Computed values

- α-quartz SiO2 in P3221, F on O's site next to interstitial H, charge +1, spin 1/2, about C1 symmetry, nucleus: O with 2 Si at 1.57 to 1.62 Å, 2.25 Å from the atom with the most spin: HSE06 (remark: this charge is never the stable one) isotropic ¹⁷O hyperfine coupling a -46.4 MHz, axial ¹⁷O hyperfine coupling b (A∥ = a + 2b) -9.75 MHz, quadrupole coupling eQVzz/h of ¹⁷O -5.84 MHz, field-gradient asymmetry η 0.15, net spin on the atom (in its Voronoi cell) 0.053 electrons, net s spin on the atom (in its PAW sphere) 0.006 electrons
- monoclinic HfO2, ruthenium-on-hafnium substitution (Ru_Hf), charge -3, spin 1/2, about C1 symmetry, nucleus: O with 3 Hf at 2.04 to 2.15 Å, 3.13 Å from the atom with the most spin: HSE06 (remark: this charge is never the stable one) isotropic ¹⁷O hyperfine coupling a -9.79 MHz, axial ¹⁷O hyperfine coupling b (A∥ = a + 2b) -2.21 MHz, quadrupole coupling eQVzz/h of ¹⁷O 1.00 MHz, field-gradient asymmetry η 0.25, net spin on the atom (in its Voronoi cell) 0.020 electrons, net s spin on the atom (in its PAW sphere) 0.001 electrons
- alpha-Al2O3, magnesium-on-aluminum substitution (Mg_Al), charge +1, spin 1, about C1 symmetry, nucleus: O with 3 Al at 1.86 to 2.04 Å, 6.18 Å from the atom with the most spin: HSE06 isotropic ¹⁷O hyperfine coupling a -22.6 MHz, axial ¹⁷O hyperfine coupling b (A∥ = a + 2b) -52.4 MHz, quadrupole coupling eQVzz/h of ¹⁷O -11.5 MHz, field-gradient asymmetry η 0.24, net spin on the atom (in its Voronoi cell) 0.659 electrons, net s spin on the atom (in its PAW sphere) 0.010 electrons
- bixbyite In2O3, germanium-nitrogen pair (Ge_In–N_O), charge +1, spin 1/2, on the In site with 6 O at a mean 2.18 Å, about C1 symmetry, nucleus: O with 1 Ge at 1.98 Å and 3 In at 2.26 to 2.29 Å, 2.64 Å from the atom with the most spin: DD-PBE0 on HSE06 geometries (remark: this charge is never the stable one) isotropic ¹⁷O hyperfine coupling a -18.4 MHz, axial ¹⁷O hyperfine coupling b (A∥ = a + 2b) -12.3 MHz, quadrupole coupling eQVzz/h of ¹⁷O 3.45 MHz, net spin on the atom (in its Voronoi cell) 0.069 electrons
- InGaZnO4 in #10, platinum-on-gallium substitution (Pt_Ga), Ga and Zn ordered in rows, charge +2, spin 1/2, about C1 symmetry, nucleus: O with 1 Pt at 1.85 Å and 2 Zn at 2.10 to 2.13 Å, 1.85 Å from the atom with the most spin: DD-PBE0 on HSE06 geometries isotropic ¹⁷O hyperfine coupling a -16.2 MHz, axial ¹⁷O hyperfine coupling b (A∥ = a + 2b) -33.9 MHz, quadrupole coupling eQVzz/h of ¹⁷O -12.5 MHz, net spin on the atom (in its Voronoi cell) 0.180 electrons
- β-Ga2O3, copper-on-gallium substitution (Cu_Ga), charge +1, spin 3/2, on the Ga site with 6 O at a mean 2.00 Å, about Cs symmetry, nucleus: O with 3 Ga at 1.89 to 2.04 Å, 3.24 Å from the atom with the most spin: r²SCAN on HSE06 geometries (remark: in a test radical the isotropic part was over 25% off the all-electron value) isotropic ¹⁷O hyperfine coupling a -22.8 MHz, axial ¹⁷O hyperfine coupling b (A∥ = a + 2b) -18.6 MHz
- monoclinic ZrO2 in P21/c, Si on Zr's site, charge +1, spin 1/2, about C1 symmetry, nucleus: O with 1 Si at 1.62 Å and 2 Zr at 2.17 to 2.19 Å, 2.73 Å from the atom with the most spin: HSE06 isotropic ¹⁷O hyperfine coupling a -5.73 MHz, axial ¹⁷O hyperfine coupling b (A∥ = a + 2b) -3.03 MHz, quadrupole coupling eQVzz/h of ¹⁷O -2.75 MHz, field-gradient asymmetry η 0.86, net spin on the atom (in its Voronoi cell) 0.015 electrons, net s spin on the atom (in its PAW sphere) 0.001 electrons
- tetragonal SrTiO3, strontium vacancy (V_Sr), charge -1, spin 1/2, about C1 symmetry, nucleus: O with 2 Ti at 1.89 to 2.06 Å and 2 Sr at 2.64 to 2.74 Å, 2.71 Å from the atom with the most spin, mean of 2 alike: DD-PBE0 on HSE06 geometries (remark: this charge is never the stable one; some of the distortion may be the host's own) isotropic ¹⁷O hyperfine coupling a -5.69 MHz, axial ¹⁷O hyperfine coupling b (A∥ = a + 2b) -8.18 MHz, quadrupole coupling eQVzz/h of ¹⁷O -1.30 MHz, net spin on the atom (in its Voronoi cell) 0.048 electrons
- wurtzite ZnO in #186, nitrogen-vacancy pair (N_O–V_Zn), charge -2, spin 1/2, about Cs symmetry, nucleus: O with 4 Zn at 1.95 to 2.03 Å, 3.06 Å from the atom with the most spin, mean of 2 alike: PBEsol on HSE06 geometries isotropic ¹⁷O hyperfine coupling a -13.4 MHz, axial ¹⁷O hyperfine coupling b (A∥ = a + 2b) -4.27 MHz, quadrupole coupling eQVzz/h of ¹⁷O 0.45 MHz, net spin on the atom (in its Voronoi cell) 0.026 electrons
- zircon-type HfSiO4, silicon-on-hafnium antisite defect (Si_Hf), charge +1, spin 1/2, about C1 symmetry, nucleus: O with 1 Si at 1.57 Å and 1 Hf at 2.05 Å, 2.57 Å from the atom with the most spin: r²SCAN on HSE06 geometries (remark: a lower, rearranged state exists; in a test radical the isotropic part was over 25% off the all-electron value) isotropic ¹⁷O hyperfine coupling a -20.4 MHz, axial ¹⁷O hyperfine coupling b (A∥ = a + 2b) -21.7 MHz
- rutile TiO2, tungsten-on-titanium substitution (W_Ti), charge +1, spin 1/2, about D2h symmetry, nucleus: O with 3 Ti at 1.94 to 1.96 Å, 5.44 Å from the atom with the most spin, mean of 4 alike: HSE06 isotropic ¹⁷O hyperfine coupling a -2.47 MHz, axial ¹⁷O hyperfine coupling b (A∥ = a + 2b) 0.10 MHz, quadrupole coupling eQVzz/h of ¹⁷O 1.64 MHz, field-gradient asymmetry η 0.78, net spin on the atom (in its Voronoi cell) 0.000 electrons, net p spin on the atom (in its PAW sphere) -0.001 electrons